Formula; Symmetry; Method; Result
Mn8Co3Ni2Pd3; Pm-3m, #221; r2SCAN meta-GGA; net spin moment 2.33 μ_B/atom
Sr2NiH5; I4mm, #107; r2SCAN meta-GGA; "max. atomic moment 0.68 Bohr magnetons; magnetic polarization J 0.00 T; energy by which FM order is favored over the best competing order -53 meV per magnetic atom"
Ti3ZnGa2Al4; Cmmm, #65; r2SCAN meta-GGA; "elastic shear modulus 82 GPa; Young's modulus 199 GPa"
Ra5O(O2)F6; Cm, #8; r²SCAN+rVV10; enthalpy of formation -3.42 eV atom⁻¹